InAs in F-43m, perfect 60° dislocation, Burgers vector 1/2⟨110⟩, line along ⟨110⟩, glide plane (111), core structure: glide set, with a 5/7 ring and a single period, dipole array with cores 21 Å apart; LAK on r2SCAN geometries (remark: the same calculation in HSE06 missed its lab check; the cell has little or no gap, so it may not be converged); topmost filled level over both cores, measured from the top of the bulk valence band, at a bulk gap of 0.26 eV 0.18 eV; energy of the lowest empty state with respect to the top of the bulk valence band, taken over both cores, at a bulk energy gap of 0.26 eV 0.32 eV
boron monoarsenide (BAs) in F-43m, 90° Shockley partials, Burgers vector 1/6⟨112⟩, line along ⟨110⟩, glide plane (111), core structure: glide set, with the double-period reconstruction, dipole array with cores 17 Å apart; HSE06 on r2SCAN geometries (remark: this method missed its lab check); topmost filled level over both cores, measured from the top of the bulk valence band, at a bulk gap of 1.84 eV 0.13 eV; energy of the lowest empty state with respect to the top of the bulk valence band, taken over both cores, at a bulk energy gap of 1.84 eV 0.98 eV
carborundum (SiC) in F-43m, perfect 0° (screw) dislocation, Burgers vector 1/2⟨110⟩, line along ⟨110⟩, core structure: shuffle set, in the middle of a six-membered ring, dipole array with cores 15 Å apart; dielectric-dependent r2SCAN hybrid on r2SCAN geometries (remark: the same calculation in HSE06 missed its lab check); E_HOMO − E_VBM(bulk), with bulk Eg = 2.6 eV 0.31 eV; LUMO energy above the bulk valence-band edge, with a bulk bandgap of 2.6 eV 2.54 eV
gallium monophosphide (GaP) in F-43m, perfect 0° (screw) dislocation, Burgers vector 1/2⟨110⟩, line along ⟨110⟩, core structure: glide set, reconstructed with a double period, dipole array with cores 19 Å apart; r2SCAN (remark: the same calculation in HSE06 missed its lab check); E_HOMO − E_VBM(bulk), with bulk Eg = 1.85 eV 0.16 eV; LUMO energy above the bulk valence-band edge, with a bulk bandgap of 1.85 eV 1.38 eV